crystal; space group; system; functional; remark; result
zinc-blende ZnS; #216; Zn-site Pb (PbZn), overall spin moment 0 μB when the defect charge is +2, 1 μB when it is +1; HISS; -; "ΔQ in the one-dimensional configuration coordinate diagram (+2/+1) 2.13 amu^½ Å; ΔR_max between charge states +2 and +1 0.14 Å"
GeS2 (amorphous); -; reaction Ge-S + H2S → Ge-SH + H-S of one molecule with one Ge-S bond, one bond chosen as representative, 2.26 Å long, coordination 4 S at the attacked Ge and 2 Ge at the leaving S, angle at that S 82°; transition-state theory on r2SCAN+rVV10; "not checked against measurements; a learned potential made the glass; no tunnelling or back reaction"; "pre-exponential factor including the ZPE term at 25 °C (log10 of the value in s⁻¹) 13.4; common logarithm of the rate constant in s⁻¹ at T = 400 °C, given a molecule neighboring the bond 9.3; base-10 logarithm of the per-bond reaction rate in s⁻¹ under equilibrium with the gas phase (p = 1 bar, T = 400 °C) -4.9; pre-exponential factor including the ZPE term at 400 °C (log10 of the value in s⁻¹) 12.8; common logarithm of the rate constant in s⁻¹ at T = 900 °C, given a molecule neighboring the bond 10.6; base-10 logarithm of the per-bond reaction rate in s⁻¹ under equilibrium with the gas phase (p = 1 bar, T = 900 °C) -0.7"